CsGaSe2 (C2/c), Zn_Ga by r²SCAN, against HSE06's band edges => defect's acceptor level, above the valence-band top 1.08 eV, defect's deepest level, from the nearer band edge 1.08 eV
CuAg3Zn2 (C2/m), (100) surface by r2SCAN => work function 4.10 eV
KIr2B2 (I4/mmm), (001) slab by r2SCAN => work function 1.22 eV
Pd2Ge (Pnma) by r²SCAN+rVV10 => magnetic moment 0.00 μB/atom
Ba4Lu2ScHO7I2 (I4mm) by r2SCAN => shear modulus 27 GPa, Young's modulus 65 GPa
Hg3As4O12I2 (C2/m) by r²SCAN+rVV10 => volume 15.8 Å³/atom
CaMgAl2Si2N6 (P21), (101) slab by r2SCAN => ionization potential 4.67 eV
Zn15GeS16 (I-43m), (321) surface by r2SCAN (remark: perhaps lowered by a distortion) => surface energy 0.58 J/m2
Al4BiSb3 (I-42m) by r²SCAN+rVV10 => bulk modulus 55 GPa
CaV2O4 (I41/amd) by HSE06 => computed least direct gap 2.57 eV, density 4.08 g/cm³, energy above competing phases 58 meV/atom [measured: CaV2O4 (calcium ferrite type, Pnma): optical gap = 0.07 eV (polycrystal, optical conductivity)]
Ho7FeI12 (R-3) by r²SCAN+rVV10 (remark: 4f moments left out; the magnetic order is undecided) => magnetic moment 0.05 μB/atom
K4OS (Pnna), (121) slab by r2SCAN => semilocal ionisation energy 2.29 eV, semilocal electron affinity 0.74 eV
η-AuSn4 (Ccce) by r²SCAN+rVV10 => density 8.91 g/cm³, energy above competing phases 55 meV/atom, cohesive energy 3.54 eV/atom, states at Fermi level 0.41 per eV per atom [measured: AuSn4 (η, PtSn4 type, Aea2): density = 9.2 g/cm³]
BaLa5Te6 (P4/nmm) by r²SCAN+rVV10 => shear modulus 23 GPa, Young's modulus 61 GPa
As2S9 (R32) by r2SCAN => formation energy -0.03 eV/atom
Ta3W5Mo4 (C2/m) by r2SCAN => shear modulus 129 GPa, Young's modulus 334 GPa
Li3Sb(OH)6Cl2 (P63mc), (10-10) slab by r²SCAN+rVV10 => surface energy 0.38 J/m2
Li3VO4 (lithium orthovanadate) (I-42m), Va_O^0 by r2SCAN => change of the net moment by a vacancy 0.00 μB
SrBi2O4 (C2/m) by r²SCAN+U => formation energy -1.94 eV/atom
Rb3TlCu2Nb2O2Te6 (P21), Sb_Te by the study of a defect (r²SCAN, against HSE06's band edges, with one trapped carrier's self-interaction removed) => dopant's formation energy in mid-gap 1.35 eV
Li2TiTaAl4 (P4/mmm) by r2SCAN => magnetic moment 0.00 μB/atom
Y2MgPdO6 (P21/c) by r2SCAN => density 5.90 g/cm³, energy above competing phases 10 meV/atom, cohesive energy 5.84 eV/atom
Zr32N43 (C2/m), H_i by r2SCAN => binding energy of one added H atom 2.55 eV, volume that one added H atom takes up -0.5 Å³, change of the cell's net moment with one H atom added -1.73 μB
Au2SiS3 (P-1), (-121) slab by r2SCAN => surface energy 0.33 J/m2